Computed values

BaLaGaTaN3 (No. 63) by r2SCAN meta-GGA → rigidity modulus 51 GPa, Young's modulus 130 GPa
CaPtMoO6 (No. 149) by r2SCAN+rVV10 → density ρ 6.18 g/cm3, energy relative to competing phases 162 meV/atom, cohesive energy 5.42 eV per atom
Tm2InSi2 (No. 127), (221) surface by r2SCAN meta-GGA → surface energy 1.11 J/m2
RhAs2 (rhodium diarsenide) (No. 14) by HSE06 hybrid DFT → computed minimum vertical gap between the valence and conduction bands 0.76 eV, computed band gap with SOC 0.70 eV [expt.: optical gap = 1.15 eV (powder, 298 K, diffuse reflectance), optical gap = 1.15 eV (300 K, direct)]
ScZr2N3 (No. 62), (102) surface by r2SCAN meta-GGA → surface energy 1.78 J/m2
KNb12C8Se8 (P3m1) by r2SCAN meta-GGA → E_f -0.83 eV per atom
Mg3Ta4O12F2 (C2/c), (110) surface by r2SCAN meta-GGA → surface energy 1.20 J/m2
AgV2O6 (No. 60) by r2SCAN+U → density ρ 5.16 g/cm3, energy relative to competing phases 58 meV/atom
La4IrCu2Si3HCl (No. 160) by r2SCAN meta-GGA → net magnetic moment μ 0.04 μB per atom
Li3Ti3Ta5Ir8Si8 (No. 25), (100) surface by r2SCAN meta-GGA → surface energy 2.55 J/m2
WAlGe (No. 153) by r2SCAN meta-GGA → E_f -0.08 eV per atom
La2AgSbO6 (No. 14) by HSE06 hybrid DFT → computed energy band gap 3.51 eV